CCSD(T)//ωB97X-D3(BJ) run on gas-phase dissociative ionization e⁻ + AlH(OSiMe3) → Al(OSiMe3) + H⁺ + 2 e⁻ (remark: not checked against measurements) finished: thermochemical onset at 0 K = 15.02 eV
optB88-vdW//rev-vdW-DF2 run on BH3* + F* → BH2* + HF* on Mo(110) (10.7 F/nm² precoverage), slab cell with a surface area of 1.12 nm² (remark: the same calculation in rev-vdW-DF2 missed its lab check on clean surfaces' barriers; the layer rearranges into a higher form than its reference, and a lower one may exist; the layer has a lower arrangement that the search missed) finished: activation energy relative to the separately adsorbed reactants = 1.80 eV